crystal, system, method, remark, areal density of contacts from the film's N to the electrode's Ru [per nm²], shortest length of contacts from the film's N to the electrode's Ru [Å], mean length of contacts from the film's N to the electrode's Ru [Å], areal density of contacts from the film's O to the electrode's Ru [per nm²], shortest length of contacts from the film's O to the electrode's Ru [Å], mean length of contacts from the film's O to the electrode's Ru [Å]
ferroelectric Pca2_1 HfO2(111) film sandwiched between Ru(0001) electrodes under short-circuit conditions, "6 cation planes thick, hcp Ru strained to fit the film, abrupt single-domain model, polarization counted from cubic fluorite, with 1/2 N added for each outermost cation at its top interface, polarized away from the top interface, at the interface that the polarization points away from", r2SCAN+rVV10, not checked against measurements, 13.4, 1.89, 1.95, 8.9, 2.19, 2.27